Calculated properties

At the RPBE level, the Σ83 (119)[1-10] symmetric tilt grain boundary in fcc Cu (remark: not checked against measurements; the cut leaves faces that lie above the crystal's plain ones; may depend on the cell's size) shows a work of separation of the interface of 2.25 J m-2. At the transition-state theory on r²SCAN+rVV10 level, the reaction [C5H7O2]* + MoOF4 → F* + [C5H7O2]MoOF3 at a full inhibitor layer of acetylacetone (enol) (bound by Hacac + NH2* → C5H7O2* + NH3; 3.4 per nm²), less one molecule per cell, on a-Si3N4 with 4.3 NH2/nm² and 4.3 NH/nm² (10 Pa gas pressure, 1.16 nm² cell) (remark: not checked against measurements; an unconfirmed saddle; its edge-sharing tetrahedra may be unusually reactive; one patch of a glass that a learned potential made; the slab has a lower form; with estimated vibrations) shows a log10 of the first-order pre-exponential factor for reaction of the adsorbed species in s⁻¹ at 400 °C of 13.2 and a common logarithm of the forward reaction rate coefficient (per second, from the adsorbed state) at 400 °C of -4.9. At the r2SCAN level, an O atom (bonded to 1 In, 1 Ga and 2 Zn; to 1 Ga and 3 Zn without the defect; 3.07 Å from the defect) at an O vacancy holding two H (charge 0; as two H on metals; the missing O was bonded to 2 In and 2 Zn; nearest metals Zn at 2.1 Å, Zn at 2.2 Å, In at 2.2 Å, In at 2.5 Å and Zn at 3.5 Å) in amorphous InGaZnO_x (In/Ga/Zn molar ratio 1/1/2) (remark: not checked against measurements; a learned potential made the glass; with the core hole its sign may differ) shows an initial-state ΔBE(O 1s) vs. the O mean in the defect-free film of -0.15 eV and an O 1s binding energy shift in the initial-state approximation, relative to the same atom without the defect of -0.07 eV. According to r2SCAN, the C knock-on in cubic SiC (silicon carbide) in F-43m (184-atom simulation box at 0 K, one trajectory at recoil energy 24.8 eV, 4 bonded Si neighbours, knock-on direction tilted approx. 3° from [110] and 33° from the direction towards one of them, C atom 3.1 Å forward along the recoil axis and 0.2 Å off it) (remark: not checked against measurements) has a stored energy E_stored of the displacement damage after structural relaxation of 7.70 eV. According to PBEsol, diffusion of the Al interstitial or interstitialcy along the Σ5 (210)[001] symmetric tilt grain boundary in diamond-cubic Si (charge +1) (remark: not checked against measurements; no finite-size charge correction; not relaxed in its magnetic state) has a lowest activation energy for migration along the boundary minus that in the bulk of -0.61 eV. According to RPBE on r²SCAN geometries, the (110) antiphase boundary in cubic CoAl (cobalt aluminide) in Pm-3m (displacement 1/2[1-11], after in-plane sliding from the ideal geometry, 3% out-of-plane tensile strain, constant-stress work term included) (remark: the same calculation in r2SCAN missed its lab check) has a fault energy per unit area of 764 mJ/m². At the scalar-relativistic r²SCAN level, an isolated neutral Mg–Pt atom pair (lab energies for Pt on stationary Mg, classical scattering off the repulsive wall of the lowest electronic state found) (remark: not checked against measurements) shows a nuclear stopping cross-section εn at an incident energy of 903 eV of 677 eV Å², a nuclear stopping cross-section εn at an incident energy of 2708 eV of 1240 eV Å², a nuclear stopping cross-section εn at an incident energy of 9026 eV of 2150 eV Å² and a nuclear stopping cross-section εn at an incident energy of 27079 eV of 3240 eV Å². According to rev-vdW-DF2//r²SCAN+rVV10, SiHMe3 adsorbed on amorphous SiO2 with 4.1 OH per nm² (adsorbed without dissociation, 0.69/nm²) (remark: the same calculation in r2SCAN+rVV10 missed its lab check; one small patch, and a learned potential made the glass; the surface is metastable, as it has a lower form) has an energy of adsorption, negative when adsorption is favorable of -0.63 eV. According to CCSD(T)//ωB97X-D3(BJ), the reaction TaO(OH)2(g) + e⁻ → TaO(OH)(g) + OH⁺(g) + 2e⁻ (remark: not checked against measurements) has a reaction threshold energy from thermochemistry at 0 K of 18.39 eV. At the r²SCAN+rVV10 level, the etch step Cl2(g) → Cl (on 1 O and 2 Sr) + Cl (on 2 Sr) (Cl2 breaking its Cl-Cl bond) on bare tetragonal SrTiO3(001), SrO-ended (1.21 nm² cell) (remark: not checked against measurements; no saddle was found) shows an activation barrier relative to the initial state of 0.00 eV. At the transition-state theory on optB88-vdW//r²SCAN+rVV10 level, bis(cyclopentadienyl)dimethylhafnium adsorbed on a full inhibitor layer of ethanol (bound by EtOH → C2H5O* + ½ H2; 6.7 per nm²) on bare W(110) (1.48 nm² cell, gas at 10 Pa) (remark: not checked against measurements; with estimated vibrations) shows a log10 of the equilibrium site occupancy (fraction of sites) by the intact molecule at 250 °C, neglecting reactions of -7.3. At the r2SCAN level, a Zn atom (bonded to 4 O; to 5 O without the defect; 2.43 Å from the defect) at interstitial H (charge +1; as a hydroxyl; nearest metals Ga at 2.3 Å, Ga at 2.4 Å, Zn at 2.4 Å, Ga at 2.7 Å and Ga at 2.8 Å) in amorphous Ga-Zn mixed oxide with a molar Ga-to-Zn ratio of 5:1 (remark: not checked against measurements; a learned potential made the glass; without the cell's charged background, about 0.2 eV higher per unit of positive charge; with the core hole its sign may differ) shows an initial-state ΔBE(Zn 1s) vs. the Zn mean in the defect-free film of 0.07 eV and a Zn 1s binding energy shift in the initial-state approximation, relative to the same atom without the defect of 0.14 eV. According to r²SCAN+rVV10, the reaction [C4H9O3P]H* + HfCp(NMe2)3 → [C4H9O3P]Hf(C5H5)(NMe2)2* + HNMe2 (HfCp(NMe2)3 = (cyclopentadienyl)tris(dimethylamido)hafnium) at a full inhibitor layer of butylphosphonic acid (bound by BuPO3H2 + OH* → PC4H10O3* + H2O; 3.3 per nm²), less one molecule per cell, on amorphous HfO2 surface bearing 6.7 OH groups per nm² (surface cell area 1.19 nm²) (remark: not checked against measurements; from a constrained structure, not a true saddle; one patch of a glass that a learned potential made) has a ΔETS (vs. separated reactants) of -0.75 eV and a surface reaction barrier starting from the adsorbed state of 0.47 eV. According to r²SCAN+rVV10//rev-vdW-DF2, Al(CH3CH(CH2)CH3)Cp adsorbed on Al/Ni-terminated NiAl(110) (remark: the same calculation in rev-vdW-DF2 missed its lab check) has a ΔEf (vs. Al(s), CH4(g), H2(g)) of 7.94 eV. According to LAK on r²SCAN geometries, a Ga atom (bonded to 5 O; 3.15 Å from the defect) at interstitial H (charge -1; as H on metal; nearest metals In at 1.8 Å, Ga at 1.8 Å, Zn at 2.8 Å, Ga at 3.0 Å and In at 3.1 Å) in amorphous InGaZnO_x (In/Ga/Zn molar ratio 2/3/1) (remark: such values missed their lab check; a learned potential made the glass; usually not the lowest form at this charge; the sign means little, as η is near 1) has a ⁷¹Ga QCC (C_Q) of -14.4 MHz. According to r²SCAN+rVV10//rev-vdW-DF2, CH3C(CH)CH3* → CH3C(C)CH3* + H* on Ru(0001) (remark: not checked against measurements) has a reaction energy at infinite separation of the adsorbed species of -0.55 eV. At the HSE06 on r²SCAN geometries level, an O atom (bonded to 1 In and 3 Zn at 2.05 to 2.09 Å) in amorphous InGaZnO4 with a low mass density of 5.24 g cm⁻³ (quenched sample no. 4, free of defects) (remark: such values missed their lab check; a learned potential made the glass; the sign means little, as η is near 1) shows a C_Q (e²qQ/h) of ¹⁷O of -3.05 MHz. According to transition-state theory on RPBE with PBEsol's prefactor, a single Rh adatom at an A-type step on Rh(111) with Ti in every other edge site (remark: the same calculation in r2SCAN+rVV10 missed its lab check on barriers; the added element's arrangement is assumed) has a hopping rate per path for step descent at 25 °C of 43 s⁻¹, a hopping rate per path for step descent at 100 °C of 6100 s⁻¹, a hopping rate per path for step descent at 250 °C of 1.7e+06 s⁻¹ and a hopping rate per path for step descent at 400 °C of 4e+07 s⁻¹. According to PBE0-D3(BJ)//ωB97X-D3(BJ), gaseous Zr(NH2)⁺ (triplet, cation of: amidozirconium) (remark: the singlet is spin-contaminated, so the true gap is probably about twice this) has a triplet-to-singlet electronic energy change of 0.25 eV. According to r²SCAN+rVV10, Ru_3 cluster on 1L-WS2 (most stable horizontal arrangement) has a shortest Ru-Ru bond length in the cluster of 2.77 Å, a d_min to surface S of 2.14 Å, a Bader charge transfer from the cluster to the support (positive when the cluster loses electrons) of 0.67 e, a Hirshfeld net spin population N↑ − N↓ of the cluster of 0.0 μB and an E_adh, frozen free-cluster reference (positive = bound) of 5.17 eV. At the HSE06 level, an interstitial O2 molecule in amorphous In-Ga-Zn oxide (In:Ga:Zn = 10:1:1) (at a site beside a void where it rests at charge 0 as a triplet O2 molecule, with O bonded to In at 2.61 Å, and O bonded to Zn at 2.40 Å, Fermi level at the conduction band minimum, against O2 gas) (remark: a learned potential made the glass; not checked against measurements, and a related check on crystals missed; without dispersion; one site in one model) shows an E_form, charge state 0 of 1.71 eV, an E_form, charge state -1 of 1.17 eV and an E_form, charge state -2 of 0.77 eV. According to CCSD(T)//ωB97X-D3(BJ), the gas-phase dissociative electron attachment e⁻ + IrMe → Ir⁻ + CH3 (remark: not checked against measurements) has a reaction threshold energy from thermochemistry at 0 K of 1.21 eV. According to PBE0-D3(BJ)//ωB97X-D3(BJ), the process C5F12(g) + e⁻ → CF3CFCF2CF2CF3⁺(g, rearranged) + F(g) + 2e⁻ (parent molecule: perfluoropentane) has a reaction threshold energy from thermochemistry at 0 K of 14.00 eV. According to rev-vdW-DF2, Al(C2H5)3I on Al/Sc-terminated Al3Sc(111) (remark: this method missed its lab check) has a formation energy ΔEf with respect to solid aluminum and gaseous CH4, HI and H2 of 1.48 eV.